According to GGA-PBEsol, a sheet of TeMoO6 (on the lattice of WMoO6) (remark: doubtful) has an EA of 8.03 eV. According to GGA-PBE, a nanosheet of SSeSn has an EA of 5.33 eV. At the LDA level, a nanosheet of HfSSe (remark: doubtful) shows an EA of 5.25 eV. At the LDA level, a nanosheet of S2Sn shows an EA of 5.41 eV. At the GGA-PBEsol level, a nanosheet of SSbScTe2 (remark: doubtful) shows an EA of 3.35 eV. According to GGA-PBEsol, a sheet of Hf3TiSSe7 (+2% biaxial strain in its plane) has an EA of 5.34 eV. At the GGA-PBE level, a sheet of Ge2PBr (-2.4% biaxial strain in its plane) shows an EA of 4.28 eV. According to HSEsol, a nanosheet of MnPS3 (+1.5% biaxial strain in its plane) has an EA of 4.48 eV. According to LDA, a nanosheet of OSn (+2.25% uniaxial strain in its plane, at right angles to a shortest lattice vector, other dimensions held) has an EA of 2.87 eV. At the revPBE level, a nanosheet of AsSeSn shows an EA of 3.95 eV. At the GGA-PBE level, a sheet of In2SeS (-1.5% biaxial strain in its plane) (remark: doubtful) shows an EA of 4.61 eV. At the LDA level, a sheet of TlBr shows an EA of 2.37 eV.